First-principles data

r²SCAN-D4//ωB97X-D3(BJ) gives the gas-phase ion-pair formation e⁻ + LaCl2(OSiMe3) → LaCl2⁺ + OSiMe3⁻ + e⁻ (remark: not checked against measurements) a thermochemical reaction threshold ΔE(0 K) of 8.67 eV. r²SCAN gives Mg_{i} in TaN [P-62m] (remark: not checked against measurements; may not be converged with the cell's size) a dissolution energy of Mg, referenced to bulk Mg of 9.91 eV. HSE06 ΔSCF on r²SCAN+rVV10 geometries gives an O atom (in C5HF6O2; bonded to C, and to 2 Hf of the surface) of reacted hexafluoroacetylacetone (enol) (split into C5HF6O2 (on Hf and O) and H (on O)) on bare monoclinic HfO2(001) (coverage 0.95 per nm²) (remark: not checked against measurements; the surface is metastable, as it has a lower form; other products may be lower) a ΔEB(O 1s) vs. O bonded to C in gas-phase Hhfac of -1.63 eV. RPBE on r²SCAN geometries gives dissolved K in TaC [Fm-3m] (rich limits set by the pure elements or spontaneous vacancies, ignoring other compounds) (remark: the same calculation in r2SCAN missed its lab check) an equilibrium activation energy Q for diffusion via Ta vacancies in the Ta-rich limit, measured from its lowest-energy site of 7.66 eV and an equilibrium activation energy for diffusion by the Ta vacancy mechanism, relative to its most stable site (C-rich limit) of 7.25 eV. r²SCAN+rVV10 predicts that the band of the antisymmetric Si-H stretch of SiH2 bonded to two Ge (one mode per cell) at the reacting site before the step SiH2* → Si* + H2(g) (bridging the two atoms of one dimer (Ge and Ge)) on otherwise H-covered Si(001) (2 × 1), top layer Ge (cell area 2.4 nm²) has an average interatomic distance in the bonds that stretch of 1.483 angstrom and a bond-projected interatomic force constant in Cartesian coordinates of 17.1 eV/Å². HSE06 + transition-state theory with a kT/h prefactor gives a regular carbon-carbon bond close to the polar-face 4H-SiC/SiO2 interface in model 4 (1.1 Å into the 4H-SiC from interface 1, the Si face, (0001), of 4H-SiC against SiO2, total charge 0, reaction: C-C + H2S → C-SH + H-C) (remark: one path at one site in one model; an end point may not be fully relaxed; more than one step, with one saddle converged; not checked against measurements) an order of magnitude, log10(k/s⁻¹), of the forward rate with zero-point vibrational energy correction at 125 °C of -25.8 and an order of magnitude, log10(k/s⁻¹), of the forward rate with zero-point vibrational energy correction at 400 °C of -9.7. PBEsol ΔSCF on HSE06 geometries predicts that an added F atom (bonded to 1 Al at 1.79 Å; 2.2 Å into the amorphous Al2O3 from the interface) at an As dangling bond (backed by two Ga and one In) with added F (charge -2; 0.7 Å into the amorphous Al2O3 from the interface) in a stack of Al2O3/In0.5Ga0.5As(110) (remark: atoms' shifts narrowly missed their lab check; one small model of the interface; the alloy is an ordered stand-in; the passivant doesn't stay bonded at the defect; the defect has rebonded away from its first site) has a F 1s BE referenced to the In0.5Ga0.5As VBM (calibrated to a single experimental peak) of 684.36 eV. PBEsol gives RhSi [P213] (B20 structure, shear on the (001) plane in the [110] direction, all other stress components relaxed to zero) (remark: the same calculation in r2SCAN missed its lab check) a τ_ideal (true shear stress, first peak) of 16.1 GPa. HSE06 on r²SCAN geometries predicts that an O atom (bonded to 3 In and 1 Ga at 1.83 to 2.30 Å) in In-Ga-O in the amorphous phase (In:Ga at. ratio 3:1) (non-defective cell, melt-quench realization 6) (remark: such values missed their lab check; a learned potential made the glass) has a C_Q(¹⁷O) of -2.78 MHz. RPBE//rev-vdW-DF2 predicts that the reaction Si3H8* → SiH3SiH2SiH2* + H* on Si-terminated NbSi2(10-12) precovered with 7.8 CH3 per nm² (1.53 nm² cell) (remark: not checked against measurements; the surface itself rearranges; it may split as it lands; an adsorbed state may be short-lived; may include a further rebuilding of the surface) has an energy of reaction with all species adsorbed separately of 0.42 eV. ωB97M-V/SMD//B3LYP-D4 predicts that the second transition state in the aqueous cleavage of the Si-N bond of Si(NHSiH3)(OH)2-NHSiH3 (a cluster model of silicon nitride) by two HF (3 further explicit waters, etchant at 1 mol/L, its parts already together, associative path; at this point: Si-N breaks) has a Wiberg index of the scissile Si–N bond to the leaving group of 0.14, a q_IAO(central Si) of 1.91 e and an IAO-derived partial atomic charge on the N being displaced of -0.99 e. r²SCAN predicts that wurtzite AlN with Li on 16.7% of the cation sites and P on 16.7% of the cation sites (stress-free, one quasi-random Al32Li8P8N48 cell, uniform polarization reversal through the layered hexagonal structure) (remark: not checked against measurements) has a ferroelectric switching barrier of 223.3 meV per formula unit, an energy difference between the reversed and initial states at fixed dopant positions of 3.7 meV per formula unit and a c-axis spontaneous polarization, half the polarization change on switching of 137.4 μC/cm2. rev-vdW-DF2 gives the band of the antisymmetric C-H stretch of CH3 bonded to Si (4 modes per cell) at the reacting site after the step O-H* + SiMe3(OEt) → O-SiMe2(OEt)* + CH4 on amorphous SiO2 surface carrying 4.1 × 10¹⁴ OH/cm² (cell area 1.5 nm²) (remark: not checked against measurements; one small patch, and a learned potential made the glass; the product may have lower forms) an IR intensity per cell with the field normal to the surface of 4.6 km/mol. r²SCAN+rVV10 predicts that ZrO2 + 6.25 at.% In (cation basis), orthorhombic Pbca, antipolar, with 1.56% of O sites empty to balance the dopant charge (in-plane lattice fixed to the polar phase's (111) plane at +2% biaxial strain, most stable orientation of this phase, one Zr30In2O63 special quasirandom structure) (remark: not checked against measurements) has a relative energy (polar Pca2_1 film = 0) of -1.4 meV per formula unit. r²SCAN with half a core hole gives the O atom (of those within 4 Å) whose 1s level changes most at an O vacancy (charge +2) in amorphous In-Ga-Zn-O (In:Ga:Zn = 3:2:1) (remark: such values missed their lab check; a learned potential made the glass; some sites aren't minima in HSE06; some sites include a lasting rearrangement of the glass) a ΔE_onset(O K-edge), defect minus pristine at the same atom, mean of 3 sites bonded to 3 In of -0.74 eV, an O K-edge XAS onset shift vs. the same atom without the defect (mean of the 4 sites with 3 In and 1 Ga nearest neighbors) of 0.00 eV, a ΔE_onset(O K-edge), defect minus pristine at the same atom, mean of 3 sites bonded to 4 In of -0.44 eV, an O K-edge XAS onset shift vs. the same atom without the defect (mean of the 3 sites with 1 In and 2 Ga nearest neighbors) of -0.15 eV, an averaged shift in the absorption threshold energy of the O K edge relative to the same atom without the defect, 5 sites bonded to 1 In, 1 Ga and 1 Zn of -0.01 eV and an averaged shift in the absorption threshold energy of the O K edge relative to the same atom without the defect, 3 sites bonded to 1 In, 1 Ga and 2 Zn of -0.61 eV. r²SCAN+rVV10 predicts that HfO2:(Ba,Mo) in the polar Pca2₁ phase, on 3.12% and 3.12% of cation sites respectively (zero pressure, single Hf30BaMoO64 SQS realization, lowest switching path found with all atoms free to move independently, 32 f.u.) (remark: not checked against measurements) has a ferroelectric switching barrier of 37.8 meV per formula unit. r²SCAN gives a Ga atom (bonded to 5 O at 1.85 to 2.23 Å) in amorphous In-Ga-Zn-O (In:Ga:Zn = 2:3:1) (non-defective cell, melt-quench realization 6) (remark: such values missed their lab check; a learned potential made the glass) a C_Q (e²qQ/h) of ⁷¹Ga of -20.5 MHz and an EFG asymmetry parameter η of 0.49. rev-vdW-DF2 gives an ordered monolayer of the phosphonic acid C4H11O3P (R-PO(OH)2 → RPO3H* + H*, R = butyl, H* on a surface anion) on bare AlN(10-10) (3.24 molecules per nm², 1 per cell) (remark: not checked against measurements; protons moved, so the layer isn't quite the equation's product) an energy of reaction per attached molecule starting from the unfunctionalised substrate and the gas (negative if downhill) of -6.76 eV and a reaction energy per unit area relative to the uncoated surface and gas-phase molecules (negative = favorable) of -21.9 eV/nm². r²SCAN+rVV10 predicts that a Si atom (bonded to 2 N and 2 C) of intact adsorbed SiMe2(NMe2)2 on clean (110) surface of InP (θ = 0.68 nm⁻²) has a length of the shortest silicon–nitrogen bond of 1.70 angstrom, a maximum bond distance r_max(Si–N) of 1.83 angstrom, a length of the shortest silicon–carbon bond of 1.86 angstrom, a maximum bond distance r_max(Si–C) of 1.87 angstrom and a perpendicular height above the outermost heavy atom of the adsorbate-free substrate of 3.3 angstrom. RPBE//rev-vdW-DF2 gives SiHCl3* → SiHCl2* + Cl* on Br-precovered, Si-terminated TaSi2(10-12) (7.9 Br/nm²) (surface cell area 1.53 nm²) (remark: the layer has a lower arrangement that the search missed; the surface itself rearranges; the layer rearranges into a higher form than its reference, and a lower one may exist; may include a further rebuilding of the surface; only an estimate, as no saddle converged) a TS energy vs. gas-phase reactant of 3.76 eV. HSE06 ΔSCF predicts that an Al atom (bonded to 4 N at 1.84 to 2.21 Å; 2.7 Å from the defect's centre; 3.4 Å into the Al0.25Ga0.75N from the interface at the Ga face (0001) of GaN) at an N vacancy (charge +3; 6.1 Å into the Al0.25Ga0.75N from the interface at the Ga face (0001) of GaN) in a stack of epitaxial Al0.25Ga0.75N on GaN(0001) with no misfit strain relaxation (remark: atoms' shifts narrowly missed their lab check; one small model of the interface; the alloy is an ordered stand-in; the frozen core made Al's shifts 12% off in test molecules) has an Al 2p CLS vs. the mean BE in the defect-free Al0.25Ga0.75N interior of 1.60 eV. RPBE ΔSCF on r²SCAN+rVV10 geometries gives a C atom (bonded to 2 H and 2 C; one of 2 alike) of intact adsorbed BuNH2 on bare Cu(111) (coverage 1.14 per nm²) (remark: not checked against measurements; the hole is probably overscreened in this small cell) a core-level C 1s binding-energy shift (relative to C bonded to 2 H and 2 C in gaseous BuNH2, a mean over 2 such atoms, after adding the adsorbate-free surface's work function) of -0.67 eV. scalar-relativistic CCSD(T) predicts that an isolated pair of neutral Os and Ir atoms (lowest electronic state found, relative to the separate atoms) (remark: not checked against measurements) has a potential energy of interaction with the atoms 0.45 Å apart of 7683.2 eV, a potential energy of interaction with the atoms 0.5 Å apart of 5382.3 eV and a potential energy of interaction with the atoms 1 Å apart of 301.5 eV. PBEsol on HSE06 geometries predicts that P on C's site next to vanadium (V, which isn't a vacancy) on Si's site in 4H-SiC [P63mc] (4H polytype, charge +1, spin 1/2, on the quasi-cubic site of C and the quasi-cubic site of Si, about Cs symmetry, nucleus: P with 3 Si at 2.17 Å and 1 V at 2.31 Å, part of the defect, 2.31 Å from the atom with the most spin) has an atomic spin population (Voronoi partitioning) of 0.009 electrons. PBEsol gives the band of the Ge-H stretch of GeH bonded to three Ge (one mode per cell) at the reacting site after the step GeH4(g) → GeH3* + H* (at the two atoms of one dimer (bare Ge and bare Ge)) on Ge(001)-2×1 surface without adsorbates (cell area 2.6 nm²) (remark: the product may have lower forms) an average interatomic distance in the bonds that stretch of 1.554 angstrom. r²SCAN+rVV10//rev-vdW-DF2 gives O2 adsorbed on Rh(111) precovered with 1.3 hfac per nm² (1.57 nm² cell, hfac: hexafluoroacetylacetonate) (remark: the same calculation in rev-vdW-DF2 missed its lab check on clean surfaces; an adsorbed state may be short-lived; the slab's lower magnetic state isn't used; the clean surface's cell may differ in width) an adsorption energy penalty vs. the clean surface (positive = weaker binding) of -0.01 eV. r²SCAN predicts that an O atom (bonded to 1 In and 2 Ga; 3.07 Å from the defect) at an O vacancy (charge 0; the missing O was bonded to 2 In and 2 Ga; nearest metals Ga at 1.6 Å, In at 2.1 Å, Ga at 2.2 Å, In at 2.4 Å and Ga at 3.4 Å) in In-Ga-O in the amorphous phase (In:Ga at. ratio 2:1) (remark: not checked against measurements; a learned potential made the glass; the structure isn't a minimum in HSE06; with the core hole its sign may differ) has an initial-state O 1s binding energy relative to the average for oxygen in the defect-free film of -0.36 eV and an initial-state O 1s core-level shift (CLS) from the same atom's binding energy in the pristine structure of -0.01 eV. r²SCAN predicts that an In atom (bonded to 6 O; 3.70 Å from the defect) at an O vacancy (charge 0; the missing O was bonded to 1 In, 1 Ga and 2 Zn; nearest metals Ga at 1.4 Å, Zn at 1.6 Å, Zn at 1.7 Å, In at 2.7 Å and Zn at 3.3 Å) in amorphous In-Ga-Zn oxide (In:Ga:Zn = 5:1:6) (remark: not checked against measurements; a learned potential made the glass; with the core hole its sign may differ) has an initial-state In 1s binding energy relative to the average for indium in the defect-free film of -0.05 eV and an initial-state In 1s core-level shift (CLS) from the same atom's binding energy in the pristine structure of 0.03 eV. DD-PBE0 on HSE06 geometries gives Hf_{Al} in θ-Al2O3 [C2/m] (charge 0, spin 1/2, on the Al site with 6 O at a mean 1.93 Å, about Cs symmetry, nucleus: Al with 4 O at 1.76 to 1.79 Å, 3.0 Å from the atom with the most spin, mean of 2 alike) (remark: the isotropic part lacks core polarization) an a_iso(²⁷Al) of 8.24 MHz and an axial part b of the aluminum-27 hyperfine interaction (A∥ = A_iso + 2b) of 5.43 MHz. r²SCAN predicts that an O atom (bonded to 1 In and 2 Ga; 3.93 Å from the defect) at interstitial H (charge -1; as a hydroxyl; nearest metals Ga at 2.3 Å, Ga at 2.5 Å, In at 2.6 Å, Ga at 2.6 Å and In at 2.9 Å) in In-Ga-O in the amorphous phase (In:Ga at. ratio 1:1) (remark: such values missed their lab check; a learned potential made the glass; metals trap two of the electrons, and in HSE06 such forms are almost never as stable as charge +1; includes a lasting rearrangement of the glass) has a C_Q(¹⁷O) of 5.56 MHz and an EFG asymmetry parameter η of 0.12. r²SCAN on HSE06 geometries predicts that Sb_{Hf} in HfZrO4 [Pc] (polar orthorhombic phase, Hf and Zr in alternate (001) planes, charge 0, spin 1/2, about C1 symmetry, nucleus: Sb with 6 O at 2.02 to 2.33 Å, part of the defect and with the most spin) (remark: this charge is never the stable one; the isotropic part lacks core polarization; in a test radical the isotropic part was over 25% off the all-electron value) has an isotropic ¹²¹Sb hyperfine coupling constant of 15942 MHz and an anisotropic HFCC A_dip(¹²¹Sb) (with A∥ = A_iso + 2A_dip) of 83.0 MHz. r²SCAN on r²SCAN+rVV10 geometries gives a C atom (in CH3; bonded to 3 H, and to Ti of the surface; one of 2 alike) of the adsorbed product of the step AlMe2* → AlMe* + Me* (earlier: AlMe3 monomer dissociates at its bond to Me) on bare TiN(100) (coverage 0.86 per nm²) (remark: the program warned about the relaxation's electronic state; the product may have lower forms) a Bader charge on C in the ground state of -0.44 e, a final-state Bader charge of C, including the core-hole charge of -1.21 e, a ΔN_Bader of the adsorbate (core-hole state minus ground state, overestimates charge transfer) of 0.60 and a difference between the highest and lowest initial-state C 1s shifts of like atoms of 0.06 eV.